First-principles data

Within HSE06, In₅Sb₃Te₃ (space group Pmm2, #25) is found to have a density of 5.439 g cm⁻³, an average nearest-neighbor distance of 2.797 Å, a cell length a of 4.554 Å, a b of 13.65 Å, a unit cell dimension c of 6.496 Å and a ⟨d⟩ from the In site to its 4 NNs of 2.826 Å.

SnTiGe₂Te₂ (space group P4mm, #99) was studied in PBEsol, where its density equals 7.173 g cm⁻³, its average nearest-neighbor distance equals 2.857 Å, its cell length a equals 3.833 Å, its unit cell dimension c equals 8.934 Å and its ⟨d⟩ from the Sn site to its 9 NNs equals 3.133 Å.

Zr3Ti3Ge2As (space group P-62m) was studied in r2SCAN, where its density equals 6.553 g cm⁻³, its average nearest-neighbor distance equals 2.690 Å, its cell length a equals 7.041 Å, its unit cell dimension c equals 3.762 Å and its ⟨d⟩ from the As site to its 9 NNs equals 2.661 Å.

Within r2SCAN, SnPb₅Te₆ (space group P3̄1m, #162) is found to have a density of 7.583 g cm⁻³, an average nearest-neighbor distance of 3.258 Å, a cell length a of 7.832 Å, a unit cell dimension c of 7.916 Å, a mean bond length at the Pb site for 6-fold coordination of 3.283 Å and a mean bond length at the Sn site for 6-fold coordination of 3.239 Å.